Simulation summary

Crystal	System	Method	Remark	Adsorption energy per H2O relative to the bare film (negative if favorable) [eV]
Pca2_1 Hf0.5Zr0.5O2 (100) slab in vacuum (6 cation layers)	4 H2O adsorbed for every 26 Å² of each face, alternately stacked Hf and Zr planes, polar direction parallel to c	one-shot HSE06 on r²SCAN+rVV10 orbitals and geometries	the same calculation in r2SCAN+rVV10 missed its lab check; the bare film is only metastable	-0.857